r²SCAN+rVV10 predicts that SrSb (P-62m) (at a temperature of 300 K) has a κL of 2.8 W m⁻¹ K⁻¹, a lattice thermal conductivity κ_pure of isotopically pure material of 2.8 W m⁻¹ K⁻¹, a lattice thermal conductivity κL for 100 nm grains of 1.9 W m⁻¹ K⁻¹, a thermal diffusivity α (lattice only) of 2.5 mm²/s, a CV of 1.09 MJ/(m³ K) and an anharmonic phonon line width in % of frequency (heat-capacity-weighted average) of 1.4.
r2SCAN predicts that dicalcium cuprate (Immm) (at a temperature of 300 K) has a κL of 10 W m⁻¹ K⁻¹, a lattice thermal conductivity κ_pure of isotopically pure material of 10 W m⁻¹ K⁻¹, a lattice thermal conductivity κL for 100 nm grains of 7.3 W m⁻¹ K⁻¹, a thermal diffusivity α (lattice only) of 3.6 mm²/s, a CV of 2.77 MJ/(m³ K) and an anharmonic phonon line width in % of frequency (heat-capacity-weighted average) of 2.0.
r2SCAN gives V8N (P4_2/mnm) (at a temperature of 300 K) (remark: metallic, and in good metals electrons carry most of the heat; the lattice part leaves out scattering by electrons, so may be too high) an a-axis lattice thermal conductivity of 30 W m⁻¹ K⁻¹, a κL along b of 30 W m⁻¹ K⁻¹ and a c-axis lattice thermal conductivity of 66 W m⁻¹ K⁻¹.
r²SCAN+U gives Sc3MoO6 (R-3) (at a temperature of 600 K) a κL of 6.1 W m⁻¹ K⁻¹, a lattice thermal conductivity κ_pure of isotopically pure material of 6.1 W m⁻¹ K⁻¹, a lattice thermal conductivity κL for 100 nm grains of 4.6 W m⁻¹ K⁻¹, a thermal diffusivity α (lattice only) of 1.9 mm²/s, a CV of 3.19 MJ/(m³ K) and an anharmonic phonon line width in % of frequency (heat-capacity-weighted average) of 2.8.
r2SCAN gives Y6Al2SiS14 (P3) (at a temperature of 300 K) an a-axis lattice thermal conductivity of 1.7 W m⁻¹ K⁻¹, a κL along b of 1.7 W m⁻¹ K⁻¹ and a c-axis lattice thermal conductivity of 1.9 W m⁻¹ K⁻¹.
r²SCAN+rVV10 predicts that MgAl2Se4 (R-3m) (at a temperature of 600 K) has an a-axis lattice thermal conductivity of 7.3 W m⁻¹ K⁻¹, a κL along b of 7.3 W m⁻¹ K⁻¹ and a c-axis lattice thermal conductivity of 1.1 W m⁻¹ K⁻¹.
r2SCAN predicts that ε-lutetium sulfide (at a temperature of 300 K) has an a-axis lattice thermal conductivity of 6.0 W m⁻¹ K⁻¹, a κL along b of 6.0 W m⁻¹ K⁻¹ and a c-axis lattice thermal conductivity of 7.7 W m⁻¹ K⁻¹.
r2SCAN gives BaGe2O5 (Cmce) (at 300 K) an a-axis lattice thermal conductivity of 6.6 W m⁻¹ K⁻¹, a κL along b of 5.2 W m⁻¹ K⁻¹ and a c-axis lattice thermal conductivity of 2.4 W m⁻¹ K⁻¹.